First-principles data

PdCuAuIn (F-43m) by r²SCAN → plasma energy ħω_p 8.56 eV, rms electron group velocity at E_F 12.2 ×10⁵ m/s, ρλ 8.17 ×10⁻¹⁶ Ω m²
Co2CrTe6 (R3, #146) by r²SCAN → density of states at the Fermi level 0.62 per eV per atom
C9H6N2O5 (P-1, #2) by r2SCAN+rVV10 shifted to the HSE06 gap → long-wavelength index of refraction 1.85, optical dielectric constant 3.41, real refractive index (589 nm) 1.96, optical birefringence (λ → ∞) 0.637, birefringence Δn at 589 nm 0.819, Abbe number 7.7
FrYSe2 (R-3m, #166) by r2SCAN+rVV10 → E_above_hull 0.0 meV per atom, density 5.95 g cm⁻³, formation energy with SOC -2.002 eV/atom
MnPtSe4 (P2/m, #10) by r2SCAN+rVV10 → compression modulus 34 GPa
Y2Ni2Zn3 (C2/m) by r²SCAN → width of the hyperbolic frequency range 0.00 eV, ⟨ε_2^inter⟩ (800–2500 nm) 41
Pd2Be (I4/mmm, #139) by r²SCAN → interband imaginary permittivity ε″ at 0.5 eV 24, interband imaginary permittivity ε″ at 0.75 eV 25, interband imaginary permittivity ε″ at 1 eV 19, interband imaginary permittivity ε″ at 1.25 eV 18, interband imaginary permittivity ε″ at 1.5 eV 17, interband imaginary permittivity ε″ at 2 eV 15
Ba8ZnSn2 (C2/m, #12) by r²SCAN → Ba–Sn nearest-neighbor distance 3.51 angstrom, Ba–Zn nearest-neighbor distance 3.52 angstrom
RbCoNpS3 (P21/m, #11) by r2SCAN+rVV10 → total magnetic moment per atom 0.00 μB/atom
Cs2CoPd3F12 (P-1, #2) by r2SCAN+U → E_above_hull 20 meV per atom, density 4.76 g cm⁻³
Sr2Ir4Ga3Ge (P-4m2, #115) by r²SCAN → interband imaginary permittivity ε″ at 3 eV 10, interband imaginary permittivity ε″ at 5 eV 5.0
HfGeS4 (Cmc21, #36) by r2SCAN+rVV10 → dE_g/dP -67.8 meV/GPa, calculated derivative of the band gap with respect to ln V 1.88 eV, calculated hydrostatic deformation potential of the lowest direct gap (dE/d ln V) 2.30 eV, bulk modulus under hydrostatic loading 27.8 GPa
Cs2Cr2O7 (C2/c) by r²SCAN → atomic volume 20.0 Å³/atom
RbGaAs2O7 (P-1, #2) by HSE06 → calculated minimum vertical gap between the valence and conduction bands 5.07 eV, calculated E_g^SOC 5.00 eV
C12H11NO4 (P-1, #2) by r2SCAN+rVV10 → C–H nearest-neighbor distance 1.08 angstrom, C–O nearest-neighbor distance 1.22 angstrom, C–N nearest-neighbor distance 1.37 angstrom, shortest C–C bond length 1.38 angstrom
CsLuS2 (R-3m, #166) by r2SCAN+rVV10 shifted to the HSE06 gap → n_o(589 nm) 2.31, refractive index n_c at 589 nm 2.25
Rb2Cu2PuS4 (C2/m, #12) by r²SCAN → magnitude of the Pu spin magnetic moment with spin-orbit coupling 3.93 μ_B
BaBAsO5 (P3121) by r²SCAN → absolute value of the nuclear quadrupole coupling constant of boron 0.747 MHz, B NQR frequency ν_NQR (highest line) 0.415 MHz, electric field gradient (EFG) V_zz at arsenic nuclei 12.4 ×10²¹ V/m², arsenic electric field gradient (EFG) asymmetry parameter 0.97, absolute value of the nuclear quadrupole coupling constant of arsenic 93.1 MHz, As NQR frequency ν_NQR (highest line) 53.3 MHz
BiSn5Se7 (Cmcm, #63), 119Sn Mössbauer parameters by r2SCAN+rVV10 → average Mössbauer isomer shift (IS) referenced to CaSnO3 or SnO2 3.42 mm/s
TaAsO4 (P-1) by r²SCAN → formation energy from the elements -2.31 eV/atom
K3La2CeTe6 (C2/m, #12) by r2SCAN+rVV10 shifted to the HSE06 gap → index of refraction at 589 nm for light polarized perpendicular to the ab-plane 2.26, n (E ∥ b, λ = 589 nm) 2.42, refractive index at 589 nm for light polarized along a 2.42
hexagonal GdPdAl by r²SCAN → logarithmic derivative of the magnetic moment with respect to volume 0.08, bulk modulus under hydrostatic loading 95.8 GPa
CoPdP2O7 (C2, #5) by r2SCAN+U → hole effective mass at 13° from [10−1] 5.6 mₑ, hole effective mass along b 12 mₑ, hole effective mass at 12° from [101] 26 mₑ
C7H12O2 (P21, #4) by r2SCAN+rVV10 → mean Bader basin volume V_Bader of C 7.9 Å³, mean Bader basin volume V_Bader of H 6.6 Å³, mean Bader basin volume V_Bader of O 15.7 Å³